DFT results

Crystal & Symmetry & System & Functional & Remark & ΔE$_{sub}$ [eV] \\
\hline
SbSc$_6$Se$_5$ & C2/m, No. 12 & Te on the Se site (site 1 of 3), 1/20 substitution & r2SCAN+SOC & doubtful: it includes the strain energy of another functional's geometry & 1.25 \\
AuGa$_3$Sc$_4$ & P4/mmm, No. 123 & Li on the Au site, 1/4 substitution & HSE06 & - & 1.15 \\
ScAlGe & I4/mmm & Zn substituting for Ge, 1 in 10 & PET-OMat-S (machine-learned potential) & - & 0.61 \\
ordered Sn$_{0.25}$Si$_{0.25}$Ge$_{0.5}$ & Amm2, No. 38 & Co on the Si site, 1/8 substitution & HSE06 & doubtful: it includes the strain energy of another functional's geometry & 2.03 \\
AlCoCuNi & F$\bar{4}$3m, No. 216 & Sn on the Al site, 1/8 substitution & SCAN & doubtful: it includes the strain energy of another functional's geometry & 1.47 \\
damiaoite (In$_2$Pt) & - & Na on the In site, 1/16 substitution & vdW-DF3-opt2 & doubtful: it includes the strain energy of another functional's geometry & 0.28 \\
fluorite-type PtSn$_2$ & - & vanadium on the Pt site, 1/8 substitution & revTPSS & doubtful: it includes the strain energy of another functional's geometry & 1.84 \\
TiCuAl2 & R-3m & Zn substituting for Cu (next to 6 Cu and 6 Ti), 1 in 8 & HSE06 & - & -0.46 \\
Ga4Al4AsSb7 & Cm & Sn substituting for Al (site 4 of 4), 1 in 12 & r²SCAN & doubtful & 1.19 \\
Ag$_2$Ba$_5$Sn & Fmmm, No. 69 & Pd on the Ag site, 1/8 substitution & r²SCAN & - & -0.72 \\
orthorhombic ruthenium diboride & - & Pt on the Ru site, 1/8 substitution & r²SCAN & - & 1.93 \\
RhTa$_4$V$_3$ & P4/mmm, No. 123 & Ti on the vanadium site (site 3 of 3), 1/12 substitution & HSE06 & - & 0.51 \\
rock salt tin(II) selenide & - & Pb on the Sn site, 1/16 substitution & SevenNet-l3i5 (machine-learned potential) & - & -0.25 \\
orthorhombic ZnSiN2 & Pna21 & S substituting for N (site 2 of 2), 1 in 16 & LDA & doubtful: it includes the strain energy of another functional's geometry & 4.11 \\
InTeZr & P4/nmm, No. 129 & Se on the Te site, 1/8 substitution & SCAN+rVV10 & doubtful: it includes the strain energy of another functional's geometry & -0.48 \\
HfScZr$_6$ & Amm2, No. 38 & Ti on the Hf site, 1/4 substitution & SevenNet-0 (machine-learned potential) & - & 0.16 \\
AlMg$_4$Pt$_5$ & P4/mmm, No. 123 & Zn on the Al site, 1/4 substitution & PBEsol & - & 0.90 \\
ordered In$_{0.25}$Ga$_{0.75}$As$_{0.5}$Sb$_{0.5}$ & C2, No. 5 & Al on the Ga site (site 2 of 2), 1/12 substitution & r²SCAN & - & -0.22 \\
Ti2Sn3Se10 & P-1 & I substituting for Se (site 2 of 5), 1 in 20 & MACE-MPA-0 (machine-learned potential) & doubtful: it includes the strain energy of another functional's geometry & -0.30 \\
B$_2$Hf$_2$Mn & P4/mbm, No. 127 & Re on the Mn site, 1/6 substitution & PBEsol & - & -0.40 \\
A15 V3Pd & Pm-3n & As substituting for Pd, 1 in 8 & r2SCAN+SOC & - & -1.72 \\
InNi$_3$ & Pm$\bar{3}$m, No. 221 & Mn on the In site, 1/8 substitution & PBEsol & - & 0.14 \\
GePdS & Pca2$_1$, No. 29 & As on the Ge site, 1/8 substitution & HSE06 & - & 0.43 \\
AlCuIrPt & F$\bar{4}$3m, No. 216 & Au on the Pt site, 1/8 substitution & PBEsol & - & 0.84 \\
N$_3$Sr$_2$Ta & C2/c, No. 15 & P on the N site (site 1 of 4), 1/12 substitution & r²SCAN & - & 1.25 \\
O$_8$Ti$_3$Zn$_2$ & C2/m, No. 12 & Cd on the Zn site, 1/4 substitution & HSE06 & - & 0.84 \\
bismuth(I) bromide (BiBr) & P$\bar{1}$, No. 2 & Ge on the Bi site (site 3 of 4), 1/16 substitution & rVV10 & doubtful & 1.00 \\
LiNbO3-type zinc tin trioxide & R3c, No. 161 & P on the Zn site, 1/8 substitution & PBEsol & - & 2.52 \\
BaSe$_4$SrTi & P2$_1$/m, No. 11 & Zr on the Ti site, 1/4 substitution & mBEEF & doubtful: it includes the strain energy of another functional's geometry & -0.39 \\
V12Al3Ge & Pmmm & Zn substituting for Al (site 2 of 2), 1 in 6 & r²SCAN & - & 0.76 \\
GaMo$_6$Si & Pm$\bar{3}$, No. 200 & Nb on the Mo site, 1/24 substitution & MACE-MPA-0 (machine-learned potential) & - & -0.25 \\
luzonite AsCu$_3$S$_4$ & - & Hg on the Cu site (site 1 of 2), 1/15 substitution & r²SCAN & - & 1.07 \\